Simulation summary

## wurtzite GaN with O replacing N at the 180° domain wall on (11$\bar{2}$0), armchair-type IDB, defect with net charge +1e, defect coverage of one per 114 Å², planar wall displacement
HSE06 on r²SCAN+rVV10 geometries results
remark: not checked against measurements
energy barrier for moving the defect-free domain wall over the same wall area: 2.262 eV